First-principles data

ZrW2 (Fd-3m)
functional: r²SCAN
heat of formation: -0.14 eV atom⁻¹